Within DFT-r2SCAN, Cu2 Ge1 Mg1 Te4 (No. 121) is found to have an electronic permittivity of 12.63, a lowest optical vibration of 50 cm⁻¹, a highest vibration at Γ, with the longitudinal shift of 269 cm⁻¹, a largest principal refractive index of 3.77 and a mean Born charge of Ge of 2.19 e. Mn5 O8 (No. 12) was studied in HSE06, on the structure from r2SCAN, where its electronic permittivity equals 6.09. Within DFT-HSE06, Rb₂TiO₃ (rubidium metatitanate) (No. 64) is found to have an electronic permittivity of 2.72, a lowest optical vibration at Γ of 41 cm⁻¹ and a highest vibration at Γ, with the longitudinal shift of 869 cm⁻¹. h-yttrium indium oxide was studied in DFT-r2SCAN, where its electronic permittivity equals 4.05, its lowest optical vibration at Γ equals 76 cm⁻¹, its highest vibration at Γ, with the longitudinal shift equals 650 cm⁻¹ and its mean frequency of the polar vibrations equals 282 cm⁻¹. Measurements on AlAs (F-43m) find an electronic permittivity of 8.16 (sphalerite, extrapolated to high frequency). zinc-blende AlAs (F-43m) was studied in HSEsol, where its electronic permittivity equals 8.20, its lowest optical vibration at Γ equals 365 cm⁻¹ and its highest vibration at Γ, with the longitudinal shift equals 406 cm⁻¹. K2CuNbSe4 (Fddd) was studied in HSEsol, where its electronic permittivity equals 4.75, its lowest optical vibration at Γ equals 23 cm⁻¹ and its highest vibration at Γ, with the longitudinal shift equals 351 cm⁻¹. Within HSE06, on the structure from r2SCAN, O6 Ru2 Sr1 (No. 162) is found to have an electronic permittivity of 6.36. Within DFT-r2SCAN, Mg3MoO6 (R3) is found to have an electronic permittivity of 4.27. Within r2SCANh, ordered Cd₀.₂₅Zn₀.₇₅S (No. 31) is found to have an electronic permittivity of 5.16, a lowest optical vibration at Γ of 56 cm⁻¹ and a highest vibration at Γ, with the longitudinal shift of 345 cm⁻¹. Within HSE06, on the structure from r2SCAN+U, perovskite CaMoO₃ is found to have an electronic permittivity of 6.62. Within DFT-r2SCAN, zircon-type tantalum borate is found to have an electronic permittivity of 4.78. Within DFT-r2SCAN, Mg2Ta2O7 (C2/m) is found to have an electronic permittivity of 3.32, a lowest optical vibration at Γ of 28 cm⁻¹ and a highest vibration at Γ, with the longitudinal shift of 1034 cm⁻¹. Ba2 In1 Sb1 Se5 (No. 36) was studied in DFT-r2SCAN, where its electronic permittivity equals 7.64. Within PBE0, ScAlO3 perovskite (Pnma) is found to have an electronic permittivity of 3.86, a lowest optical vibration at Γ of 147 cm⁻¹ and a highest vibration at Γ, with the longitudinal shift of 826 cm⁻¹. K₂TeO₃ (potassium tellurite) (No. 147) was studied in DFT-HSE06, where its electronic permittivity equals 2.57, its lowest optical vibration at Γ equals 66 cm⁻¹ and its highest vibration at Γ, with the longitudinal shift equals 792 cm⁻¹. Within DFT-HSE06, La4 O9 Sr3 (No. 9) is found to have an electronic permittivity of 3.95, a lowest optical vibration at Γ of 29 cm⁻¹ and a highest vibration at Γ, with the longitudinal shift of 550 cm⁻¹. Ga1 O5 Sr1 Ta1 (No. 15) was studied in r2SCANh, where its electronic permittivity equals 3.71, its lowest optical vibration at Γ equals 66 cm⁻¹ and its highest vibration at Γ, with the longitudinal shift equals 926 cm⁻¹. Within r2SCANh, ordered Zr₀.₇₅Ti₀.₂₅SnO₃ (No. 6) is found to have an electronic permittivity of 5.34, a lowest optical vibration at Γ of 57 cm⁻¹ and a highest vibration at Γ, with the longitudinal shift of 767 cm⁻¹. Within HSE06, on the structure from r2SCAN, Fe1 La3 O6 (No. 36) is found to have an electronic permittivity of 4.00. Cd1 O5 Zr2 (No. 63) was studied in DFT-HSE06, where its electronic permittivity equals 3.78, its lowest optical vibration at Γ equals 74 cm⁻¹ and its highest vibration at Γ, with the longitudinal shift equals 796 cm⁻¹. ordered Mg₀.₄Cd₀.₂Zn₀.₄Te (No. 5) was studied in DFT-r2SCAN, where its electronic permittivity equals 6.44. Within HSEsol, ordered MgTe₀.₈Se₀.₂ (No. 119) is found to have an electronic permittivity of 4.91, a lowest optical vibration at Γ of 40 cm⁻¹ and a highest vibration at Γ, with the longitudinal shift of 303 cm⁻¹. Within DFT-PBEsol, BaGe7N10 (Pc) is found to have an electronic permittivity of 5.12, a lowest optical vibration at Γ of 23 cm⁻¹, a highest vibration at Γ, with the longitudinal shift of 959 cm⁻¹ and a mean frequency of the polar vibrations of 43 cm⁻¹. CdSb2O6 (P-31m) was studied in DFT-HSE06, where its electronic permittivity equals 3.60, its lowest optical vibration at Γ equals 117 cm⁻¹ and its highest vibration at Γ, with the longitudinal shift equals 717 cm⁻¹.